The point defect Ni(Ti) in anatase titania (charge -1, spin 1/2, about D2d symmetry, nucleus: Ti with 6 O at 1.93 to 2.03 Å, 2.99 Å from the atom with the most spin, mean of 4 alike) was studied in DD-PBE0 on HSE06 geometries (remark: not checked against measurements), where its quadrupole coupling eQVzz/h of ⁴⁷Ti equals -4.64 MHz.

Within r²SCAN on HSE06 geometries, the F(O)–Mg(Ti) pair in tetragonal STO (charge 0, spin 1/2, on the O site with 4 Sr and 2 Ti at a mean 2.49 Å, about C1 symmetry, nucleus: Ti with 6 O at 1.85 to 2.09 Å, 2.02 Å from the atom with the most spin) (remark: this charge is never the stable one; some of the distortion may be the host's own) is found to have a quadrupole coupling eQVzz/h of ⁴⁷Ti of 17.1 MHz and a net spin on the atom (in its Voronoi cell) of -0.030 electrons.